Calculated properties

alpha-Al<sub>2</sub>O<sub>3</sub> (R-3c), C<sub>O</sub>-F<sub>O</sub> associate, charge 0, spin 1/2, about C1 symmetry / PBEsol on HSE06 geometries / total spin-up minus spin-down population of the Al atoms: 0.11 electrons / total spin-up minus spin-down population of the C atoms: 0.70 electrons / total spin-up minus spin-down population of the F atoms: 0.00 electrons / total spin-up minus spin-down population of the O atoms: 0.19 electrons